potassium manganate(VI) (K2MnO4) (No. 62) by r2SCAN+U => avg. on-site spring constant k of K 37 N/m, avg. on-site spring constant k of Mn 886 N/m, avg. on-site spring constant k of O 236 N/m
V2MnSe2S2 (No. 12) by r²SCAN => avg. on-site spring constant k of Mn 63 N/m, avg. on-site spring constant k of V 156 N/m, avg. on-site spring constant k of Se 143 N/m, avg. on-site spring constant k of S 115 N/m
perovskite barium hafnium sulfide by r²SCAN => avg. on-site spring constant k of Ba 57 N/m, avg. on-site spring constant k of Hf 166 N/m, avg. on-site spring constant k of S 107 N/m
Al4SiO8 (No. 12) by r²SCAN => avg. on-site spring constant k of Al 407 N/m, avg. on-site spring constant k of Si 460 N/m, avg. on-site spring constant k of O 327 N/m